Calculated properties

Q: What does r²SCAN with half a core hole give for an O atom (neighbours Ga at 1.84 Å (which has 4 O), Ga at 1.86 Å (4 O), In at 2.18 Å (5 O)) in melt-quenched amorphous InGaZnO4 (quench rate 270 K/ps) (defect-free, melt-quenched sample 4, broadened by 1 eV, energy scale aligned to the experimental peak of ZnO) (remark: such values missed their lab check; a learned potential made the glass)?
A: The rising-edge energy at 0.25 Mb in the O K-edge absorption spectrum is 532.54 eV, the intensity-weighted mean energy of the O K-edge absorption (528–548 eV) is 538.89 eV and the position of the only O K-edge absorption peak is 537.2 eV.